First-principles data

Crystal, System, Method, Remark, Thermodynamic charge transition level ε(-1/-3) referenced to the In0.5Ga0.5As valence band maximum [eV]
an As vacancy near the interface of Al2O3 on cation-terminated In0.5Ga0.5As(001), "4.8 Å into the In0.5Ga0.5As from interface 2, the lower cation-terminated (001) face of In0.5Ga0.5As against Al2O3, at a site bonded to 2 Ga + 2 In", r2SCAN meta-GGA, one site in one model; one charge is only metastable; the defect moves or rebonds away from this site; not converged with the cell's size; the same calculation in HSE06 missed its lab check, 0.84